Simulation summary

[LDA] a 4-layer stack of WSe2 in AbA BcB CaC AbA stacking, sites lettered from the bottom, anions in capitals (remark: not checked against measurements): difference in mean electrostatic potential at the atomic sites (layer 2 minus layer 1, counted from the bottom) = -52.0 mV, difference in mean electrostatic potential at the atomic sites (layer 3 minus layer 2, counted from the bottom) = -65.6 mV, difference in mean electrostatic potential at the atomic sites (layer 4 minus layer 3, counted from the bottom) = -78.0 mV
[HSE06 on r²SCAN+rVV10 geometries] a 5-layer stack of BN in Ab Bc Cb Ba Ab stacking, sites lettered from the bottom, anions in capitals (remark: not checked against measurements): difference in mean electrostatic potential at the atomic sites (layer 2 minus layer 1, counted from the bottom) = 132.3 mV, difference in mean electrostatic potential at the atomic sites (layer 3 minus layer 2, counted from the bottom) = 5.2 mV, difference in mean electrostatic potential at the atomic sites (layer 4 minus layer 3, counted from the bottom) = 113.5 mV, difference in mean electrostatic potential at the atomic sites (layer 5 minus layer 4, counted from the bottom) = -18.9 mV
[HSE06 on r²SCAN+rVV10 geometries] WS2 (4 layers, AbA/BaB/AcA/CaC polytype), sites lettered from the bottom, anions in capitals (remark: not checked against measurements): difference in mean electrostatic potential at the atomic sites (layer 2 minus layer 1, counted from the bottom) = 6.1 mV, difference in mean electrostatic potential at the atomic sites (layer 3 minus layer 2, counted from the bottom) = -48.9 mV, difference in mean electrostatic potential at the atomic sites (layer 4 minus layer 3, counted from the bottom) = -6.5 mV